1. monoclinic SnGeSe4 (#14), -0.8% uniaxial strain along [010]: LDA (remark: doubtful) DOS within ~0.4 eV of EF 0.268 states/eV per atom
2. monoclinic Zn2Si2S3Te3 (#12), +1.5% shear strain between [001] and [010]: PBE average nearest-neighbor distance 2.438 Å, distance from sulfur to the closest atom in its first coordination shell 2.202 Å, longest S–X distance (X = first-shell neighbor) 2.720 Å